r2SCAN gives an O atom (bonded to 1 In, 1 Ga and 2 Zn; 3.10 Å from the defect) at an O vacancy holding two H (charge 0; as two H on metals; the missing O was bonded to 1 In, 1 Ga and 2 Zn; nearest metals Ga at 1.9 Å, Zn at 2.1 Å, Zn at 3.1 Å, In at 3.3 Å and In at 3.4 Å) in non-crystalline InGaZnO4 formed by cooling at 270 kelvin per picosecond (remark: not checked against measurements; a learned potential made the glass; includes a lasting rearrangement of the glass; with the core hole its sign may differ) an O 1s binding energy shift in the initial-state approximation, relative to the O mean in the pristine film of 0.41 eV and a defect-induced initial-state shift in the O 1s binding energy of the same atom of 0.07 eV.